Computed values

compound	space group	system	experiment	method	remark	result
La4Si2O7S3	I41/amd	Zr on La's site, site 16h at 0 0.01 0.34	-	r²SCAN with HSE06 band edges	further charges may be stable	number of unpaired electrons in the -3 charge state 0.00
PdPt	I4_1/amd, tetragonal	-	-	r²SCAN	-	electric field gradient (EFG) V_zz at palladium nuclei -0.20 ×10²¹ V/m²; magnitude of the Pd quadrupole coupling constant 3.16 MHz; highest ν_NQR(Pd) 0.947 MHz; electric field gradient (EFG) V_zz at platinum nuclei 0.76 ×10²¹ V/m²; platinum electric field gradient (EFG) asymmetry parameter 0.00
Ti3CrPt12	P4/mmm, tetragonal	-	-	r²SCAN with spin–orbit coupling	-	orbital moment of Cr for a-axis magnetisation 0.056 μB
Y4SnBi2	I-42d, tetragonal	-	-	r²SCAN	-	magnon stiffness 1930 meV Å²; exchange stiffness constant 7.6 pJ/m
Nb4AuInC2	P-6m2, hexagonal	197Au Mössbauer spectroscopy	-	r²SCAN	-	gold quadrupole splitting Δ -3.76 mm/s; electric field gradient (EFG) V_zz at gold nuclei -35.4 ×10²¹ V/m²; gold electric field gradient (EFG) asymmetry parameter 0.00
LaZn deposited on Si(110)	-	-	-	r²SCAN with HSE06 band edges	this method failed its lab check	n-type Schottky barrier 0.48 eV
Ba2ZrTiS6	R-3m, rhombohedral	-	-	HSE06 with spin–orbit coupling	-	Seebeck coefficient S_a of the undoped material at 300 K -274 uV/K; undoped c-axis Seebeck coefficient at 300 K -815 uV/K
Sr4InP	P4/mmm	-	-	r²SCAN	-	magnitude of the In quadrupole coupling constant 142 MHz; highest ν_NQR(In) 23.6 MHz; electric field gradient (EFG) V_zz at phosphorus nuclei -0.62 ×10²¹ V/m²; phosphorus electric field gradient (EFG) asymmetry parameter 0.00
TiFe4P2	P42/mnm	-	-	r²SCAN with spin–orbit coupling	-	orbital moment μ_L of Ti for spins parallel to the c axis -0.022 μB; orbital moment μ_L of Fe for spins parallel to the c axis 0.057 μB; orbital moment of Ti for a-axis magnetisation -0.011 μB; orbital moment of Fe for a-axis magnetisation 0.051 μB
AlAsS3	C2/m	-	-	HSE06 with spin–orbit coupling	-	thermoelectric power of the undoped crystal along its lowest-resistivity direction at 900 K -770 uV/K; intrinsic thermopower along the second most conductive direction at 900 K 312 uV/K; thermopower S at 900 K (undoped, direction of third-highest electrical conductivity) -79 uV/K
Li2Sb	P-62c, hexagonal	electrons as charge carriers	-	HSE06 with spin–orbit coupling	-	600 K Seebeck coefficient when doped to 1e+20 carriers per cubic centimeter 9 uV/K; 600 K Seebeck coefficient when doped to 1e+21 carriers per cubic centimeter 8 uV/K
Ruddlesden-Popper Ba2ZrO4	I4/mmm	interstitial H, in the growth that favours it most	-	r²SCAN with HSE06 band edges	-	formation energy ΔE_f with the Fermi level at the center of the bandgap 0.50 eV
Bi3InMo2O12	C2/c, monoclinic	substitutional Pb on the Bi site, site 4e, (x, y, z) = (0, 0.16, 0.25), μ limit with the lowest defect E_form	-	r²SCAN with HSE06 band edges	-	formation energy ΔE_f with the Fermi level at the center of the bandgap 0.40 eV
cubic BaSnO3	Pm-3m, cubic	substitutional Mn on the Sn site, in the growth limit that most favours this defect	-	r²SCAN with HSE06 band edges	further charges may be stable	formation energy ΔE_f with the Fermi level at the center of the bandgap 0.96 eV
NaNd(SO4)2	P-1, triclinic	calculated at 300 K	-	r²SCAN	-	heat-capacity-weighted anharmonic linewidth (% of frequency) 3.6
Na3Co(CO3)2Cl	Fd-3, cubic	-	-	r²SCAN+U	-	total magnetic moment per atom 0.0 μB per atom
In0.1875Ga0.8125N/GaN on GaN(0001)	-	-	-	HSE06 with spin–orbit coupling	this method failed a lab check: barrier for holes	valence-band offset (In0.1875Ga0.8125N minus GaN) 0.195 eV
C30H28S2	P-1, triclinic	-	-	r²SCAN+rVV10 shifted to the HSE06 gap	-	ideal solar cell efficiency for a 0.5 μm thick absorber with direct absorption only 4.1 %
Ba3PtAg	Cmmm, orthorhombic	-	-	r²SCAN	-	electric field gradient (EFG) V_zz at platinum nuclei -9.13 ×10²¹ V/m²; platinum electric field gradient (EFG) asymmetry parameter 0.98
EuAl	Pmmn	-	-	r²SCAN+U	-	magnetic ordering (Curie) temperature 144 K; mean-field critical temperature 198 K
marcasite-type FeSe2	Pnnm	-	band gap = 0.9 eV	GW (G0W0@r²SCAN)	-	calculated electronic band gap 0.9 eV
InP(100) [F-43m] covered by Pb2ZrTiO6(110) [I4mm] [perovskite (100)]	-	-	-	r²SCAN+rVV10 with HSE06 band edges	this method missed its lab check	conduction-band offset (Pb2ZrTiO6 minus InP) 0.70 eV
Rb2Cu2PdBr6	C2/m, monoclinic	-	-	r²SCAN+rVV10 shifted to the HSE06 gap	-	α_dir(589 nm) 21 per μm
Ca4SiN4	P21/c	Si vacancy	-	r²SCAN with HSE06 band edges	-	number of unpaired electrons in the 0 charge state 2
C10H9AuBrNS	P-1, triclinic	197Au Mössbauer spectroscopy	-	r²SCAN+rVV10	-	gold quadrupole splitting Δ -6.67 mm/s; electric field gradient (EFG) V_zz at gold nuclei -62.9 ×10²¹ V/m²; gold electric field gradient (EFG) asymmetry parameter 0.05
Bi2OS2	P4/nmm, tetragonal	substitutional Cr on the Bi site, 2c site (0.25, 0.25, 0.09), most favorable growth conditions for this defect	-	r²SCAN+rVV10 with HSE06 band edges	-	charge-state +4 formation energy (E_F at the VB maximum) -0.22 eV
InV3O9	C2/c, monoclinic	positive charge carriers (holes)	-	r²SCAN with spin–orbit coupling	The holes are so heavy that they may hop rather than move in bands, which the calculation assumes	maximum power factor per unit relaxation time (PF/τ) at 300 K 5.5 ×10¹⁰ W/(m K² s); maximum power factor per unit relaxation time (PF/τ) at 600 K 7.1 ×10¹⁰ W/(m K² s); maximum power factor per unit relaxation time (PF/τ) at 900 K 7.9 ×10¹⁰ W/(m K² s)
Ca2BiS	R-3m	-	-	r²SCAN+rVV10	-	visible transmittance T_vis at a film thickness of 10 nm 68 %
Ca2Au2Sn3	C2/m, monoclinic	-	-	r²SCAN	-	magnitude of the Au quadrupole coupling constant 26.7 MHz; highest ν_NQR(Au) 15.3 MHz
Mo3P	I-42m, tetragonal	-	-	r²SCAN	-	CIELAB chroma C* 3
LaY2Ag	P4/mmm, tetragonal	-	-	r²SCAN	-	lanthanum electric field gradient (EFG) asymmetry parameter 0.00; yttrium electric field gradient (EFG) asymmetry parameter 0.00; silver electric field gradient (EFG) asymmetry parameter 0.00
CaAu2InAl	P4/nmm, tetragonal	-	-	r²SCAN	-	C44 12.7 GPa